Calculated properties

compound	system	functional	remark	result
amorphous InGaZnO4	Ga atom (with a share of the trapped electrons; neighbours O at 1.88, 1.93 and 1.97 Å; nearest metal Ga at 3.12 Å; 1.76 Å from the defect) at an O vacancy (charge 0; the missing O was bonded to 1 In and 3 Ga; nearest metals Ga at 1.8 Å, Ga at 2.3 Å, Ga at 2.3 Å, In at 2.4 Å and Ga at 3.6 Å)	LAK on r2SCAN geometries	such values missed their lab check; a learned potential made the glass; it may ionize in a larger cell	quadrupole coupling C_Q of ⁷¹Ga 11.7 MHz; field-gradient asymmetry η 0.59
amorphous Ga2O3	Ga atom (bonded to 5 O; 3.95 Å from the defect) at an O vacancy holding one H (charge +1; as H on metal; the missing O was bonded to 3 Ga; nearest metals Ga at 1.8 Å, Ga at 1.9 Å, Ga at 2.4 Å, Ga at 3.3 Å and Ga at 3.6 Å)	LAK on r2SCAN geometries	such values missed their lab check; a learned potential made the glass; the sign means little, as η is near 1	quadrupole coupling C_Q of ⁷¹Ga -10.7 MHz
a-In–Ga–Zn–O with cation ratio In:Ga:Zn = 2:1:2	Ga atom (neighbours O at 1.85, 1.91, 1.94 and 1.96 Å; H at 1.69 Å; nearest metal Ga at 2.85 Å; 1.69 Å from the defect) at interstitial H (charge -1; as H on metal; nearest metals Ga at 1.7 Å, In at 1.9 Å, In at 3.0 Å, Ga at 3.0 Å and In at 3.2 Å)	r²SCAN	such values missed their lab check; a learned potential made the glass; usually not the lowest form at this charge	quadrupole coupling C_Q of ⁷¹Ga 10.0 MHz; field-gradient asymmetry η 0.09
amorphous In-Ga-Zn oxide (In:Ga:Zn = 1:3:2)	Ga atom (bonded to 4 O at 1.83 to 1.88 Å), defect-free, quenched sample 3	r2SCAN with semicore states	such values missed their lab check; a learned potential made the glass	quadrupole coupling C_Q of ⁷¹Ga 22.1 MHz